First-principles data

r2SCAN predicts that BaCePt2As2 (space group P-3m1) has a magnitude of the As quadrupole coupling constant of 108 MHz and a position of the highest-frequency peak in the arsenic NQR spectrum of 54.1 MHz.

r2SCAN gives Ca2CuGe3 (space group P6/mmm) a mean ε2 over 800–2500 nm (interband only, no Drude term) of 11.

r2SCAN gives Sc2FeC2 (space group C2/m) a C46 of -3.5 GPa.

r²SCAN+rVV10 predicts that SnAsSe4 (space group C2/m) has an average atomic basin volume of tin from Bader analysis of 16.3 Å^3, an average atomic basin volume of arsenic from Bader analysis of 16.3 Å^3 and an average atomic basin volume of selenium from Bader analysis of 28.9 Å^3.

r²SCAN+rVV10 predicts that Y8GeSb3Te4 (space group R-3m) has a formation energy from the elements of -1.5 eV/atom.

HSE06 predicts that RbTlBeCl4 (space group P21/m) has a theoretical VBM–CBM gap of 5.7 eV.

r²SCAN+rVV10 gives FrLiMgSe2 (space group I-4m2) a conduction-band effective mass of 0.23 m₀.

r2SCAN predicts that NiCu6Au5 (space group Cmmm) has a R at λ = 450 nm of 55 %, a R at λ = 550 nm of 64 %, a R at λ = 633 nm of 71 % and a R at λ = 650 nm of 71 %.